Q: What does r2SCAN+rVV10 give for rutile niobium(IV) oxide?
A: The adhesion energy per unit area on Ni(111) calculated with r2SCAN+rVV10 is 1.65 J/m2, the interfacial energy γ with the nickel (111) surface calculated using r2SCAN+rVV10 is 2.30 J/m2 and the r2SCAN+rVV10 wetting ratio with Ni(111) is 0.33.

Q: What does r2SCAN+rVV10 give for NbO (niobium(II) oxide) (Pm-3m, no. 221) (partner: Ni(111), face: (1 1 0))?
A: The adhesion energy per unit area on Ni(111) calculated with r2SCAN+rVV10 is 3.81 J/m2 and the r2SCAN+rVV10 wetting ratio with Ni(111) is 0.77.